crystal	space group	method	result
tetragonal BaAgGa6	No. 123	r²SCAN	electrical resistivity due to phonon scattering at 300 K in the direction of highest conductivity, calculated with r²SCAN 20.79 micro-ohm cm; ρ_max/ρ_min over crystal directions in r2SCAN 2.52; r2SCAN electron-phonon resistivity at 77 K in the Ziman approximation 5.07 micro-ohm cm; r2SCAN phonon-limited TCR at 300 K 0.349 % per K; τ_Drude (300 K, r2SCAN) 8.1 fs; r2SCAN plasma frequency 4.82 eV
tetragonal Ir2AuBe3	No. 123	r²SCAN	electrical resistivity due to phonon scattering at 300 K in the direction of highest conductivity, calculated with r²SCAN 4.16 micro-ohm cm; ρ_max/ρ_min over crystal directions in r2SCAN 1.72; r2SCAN electron-phonon resistivity at 77 K in the Ziman approximation 0.71 micro-ohm cm; r2SCAN phonon-limited TCR at 300 K 0.400 % per K; τ_Drude (300 K, r2SCAN) 23.0 fs; r2SCAN plasma frequency 6.63 eV
Zr2NiSi	P21/m	r²SCAN	electrical resistivity due to phonon scattering at 300 K in the direction of highest conductivity, calculated with r²SCAN 41.72 micro-ohm cm
orthorhombic Y2Pd2Al	No. 71	r²SCAN	electrical resistivity due to phonon scattering at 300 K in the direction of highest conductivity, calculated with r²SCAN 17.08 micro-ohm cm; ρ_max/ρ_min over crystal directions in r2SCAN 3.64; r2SCAN electron-phonon resistivity at 77 K in the Ziman approximation 5.14 micro-ohm cm; temperature coefficient of resistivity (TCR) due to electron-phonon scattering at 300 K 0.353 % per K; τ_Drude (300 K, r2SCAN) 9.9 fs; r2SCAN plasma frequency 4.18 eV
SbAs2Se6	C2/c	r²SCAN	electrical resistivity due to phonon scattering at 300 K in the direction of highest conductivity, calculated with r²SCAN 124.05 micro-ohm cm
Ho3S4	Cmmm	r²SCAN	electrical resistivity due to phonon scattering at 300 K in the direction of highest conductivity, calculated with r²SCAN 23.27 micro-ohm cm
orthorhombic Sc3Se4	No. 65	r²SCAN	electrical resistivity due to phonon scattering at 300 K in the direction of highest conductivity, calculated with r²SCAN 26.78 micro-ohm cm
ScPtIn	P-62m	r²SCAN	electrical resistivity due to phonon scattering at 300 K in the direction of highest conductivity, calculated with r²SCAN 31.76 micro-ohm cm; ρ_max/ρ_min over crystal directions in r2SCAN 2.26; r2SCAN electron-phonon resistivity at 77 K in the Ziman approximation 9.53 micro-ohm cm; r2SCAN phonon-limited TCR at 300 K 0.352 % per K; τ_Drude (300 K, r2SCAN) 6.8 fs; r2SCAN plasma frequency 3.77 eV
C15 LaNi2	-	r²SCAN	electrical resistivity due to phonon scattering at 300 K in the direction of highest conductivity, calculated with r²SCAN 32.31 micro-ohm cm
cubic AuCdSn	No. 216	r²SCAN	electrical resistivity due to phonon scattering at 300 K in the direction of highest conductivity, calculated with r²SCAN 9.06 micro-ohm cm
DyPtSi	Pnma	r²SCAN	electrical resistivity due to phonon scattering at 300 K in the direction of highest conductivity, calculated with r²SCAN 23.40 micro-ohm cm
rhombohedral Ge3Te4	No. 166	r²SCAN	electrical resistivity due to phonon scattering at 300 K in the direction of highest conductivity, calculated with r²SCAN 55.97 micro-ohm cm; ρ_max/ρ_min over crystal directions in r2SCAN 2.55; r2SCAN electron-phonon resistivity at 77 K in the Ziman approximation 15.33 micro-ohm cm; r2SCAN phonon-limited TCR at 300 K 0.342 % per K; τ_Drude (300 K, r2SCAN) 4.3 fs; r2SCAN plasma frequency 4.05 eV
monoclinic La3Cu2Ge4	No. 12	r²SCAN	electrical resistivity due to phonon scattering at 300 K in the direction of highest conductivity, calculated with r²SCAN 47.57 micro-ohm cm
orthorhombic La2Pt4Ga3	No. 64	r²SCAN	electrical resistivity due to phonon scattering at 300 K in the direction of highest conductivity, calculated with r²SCAN 121.22 micro-ohm cm; ρ_max/ρ_min over crystal directions in r2SCAN 1.55; r2SCAN electron-phonon resistivity at 77 K in the Ziman approximation 31.92 micro-ohm cm; r2SCAN phonon-limited TCR at 300 K 0.340 % per K; τ_Drude (300 K, r2SCAN) 4.1 fs; r2SCAN plasma frequency 2.90 eV
MnP-type palladium monogermanide	-	r²SCAN	electrical resistivity due to phonon scattering at 300 K in the direction of highest conductivity, calculated with r²SCAN 13.63 micro-ohm cm; ρ_max/ρ_min over crystal directions in r2SCAN 1.27; r2SCAN electron-phonon resistivity at 77 K in the Ziman approximation 2.78 micro-ohm cm; r2SCAN phonon-limited TCR at 300 K 0.351 % per K; τ_Drude (300 K, r2SCAN) 12.2 fs; r2SCAN plasma frequency 5.16 eV
Li3Ga2	R-3m	r²SCAN	electrical resistivity due to phonon scattering at 300 K in the direction of highest conductivity, calculated with r²SCAN 11.17 micro-ohm cm
orthorhombic Sr2Pd3Bi5	No. 36	r²SCAN	electrical resistivity due to phonon scattering at 300 K in the direction of highest conductivity, calculated with r²SCAN 129.10 micro-ohm cm
Sc6Te2S	P21/c	r²SCAN	electrical resistivity due to phonon scattering at 300 K in the direction of highest conductivity, calculated with r²SCAN 169.68 micro-ohm cm
Zr2AlN MAX phase	-	r²SCAN	electrical resistivity due to phonon scattering at 300 K in the direction of highest conductivity, calculated with r²SCAN 22.32 micro-ohm cm
tetragonal Nb3Ge2	No. 127	r²SCAN	electrical resistivity due to phonon scattering at 300 K in the direction of highest conductivity, calculated with r²SCAN 51.43 micro-ohm cm
orthorhombic Pr2Ni3Ge5	No. 72	r²SCAN	electrical resistivity due to phonon scattering at 300 K in the direction of highest conductivity, calculated with r²SCAN 23.29 micro-ohm cm
Sc3SnN	Pm-3m	r²SCAN	electrical resistivity due to phonon scattering at 300 K in the direction of highest conductivity, calculated with r²SCAN 33.52 micro-ohm cm; ρ_max/ρ_min over crystal directions in r2SCAN 1.00; r2SCAN electron-phonon resistivity at 77 K in the Ziman approximation 3.80 micro-ohm cm; r2SCAN phonon-limited TCR at 300 K 0.395 % per K; τ_Drude (300 K, r2SCAN) 10.6 fs; r2SCAN plasma frequency 3.71 eV
monoclinic Rb6KO	No. 15	r²SCAN	electrical resistivity due to phonon scattering at 300 K in the direction of highest conductivity, calculated with r²SCAN 14.17 micro-ohm cm; ρ_max/ρ_min over crystal directions in r2SCAN 1.14; r2SCAN electron-phonon resistivity at 77 K in the Ziman approximation 3.34 micro-ohm cm; r2SCAN phonon-limited TCR at 300 K 0.342 % per K; τ_Drude (300 K, r2SCAN) 43.7 fs; r2SCAN plasma frequency 2.74 eV
Zr5TiN6	C2/m	r²SCAN	electrical resistivity due to phonon scattering at 300 K in the direction of highest conductivity, calculated with r²SCAN 19.00 micro-ohm cm